Computed values

Within r2SCAN+rVV10 shifted to the HSE06 gap, orthorhombic AgCeS3Tl (Cmcm, No. 63) is found to have a long-wavelength limit of the optical refractive index n∞ of 2.87, an ion-clamped dielectric constant of 8.21, a n at 589 nm of 3.45, a long-wavelength refractive-index anisotropy of 0.206, a birefringence value (Δn) at λ = 589 nm of 0.232 and an absorption threshold for vertical transitions at α = 1 μm⁻¹ of 1.70 eV. Cs2Cd2AsP (P4mm) was studied in r2SCAN+rVV10 shifted to the HSE06 gap, where its computed absorption threshold measured from the band-gap energy equals 0.63 eV, its absorption threshold for vertical transitions at α = 10 μm⁻¹ equals 2.60 eV, its direct contribution to the absorption coefficient at 589 nm equals 6.5 per μm and its ideal solar cell efficiency for a 0.5 μm thick absorber with direct absorption only equals 16.8 %. SnWO4 (Cmmm) was studied in r2SCAN shifted to the HSE06 gap, where its computed absorption threshold measured from the band-gap energy equals 0.37 eV, its absorption threshold for vertical transitions at α = 10 μm⁻¹ equals 2.56 eV, its direct contribution to the absorption coefficient at 589 nm equals 2.7 per μm and its ideal solar cell efficiency for a 0.5 μm thick absorber with direct absorption only equals 23.3 %. Within r²SCAN, orthorhombic AsCu5Pt6 (Immm, No. 71) is found to have an incompressibility of 207 GPa.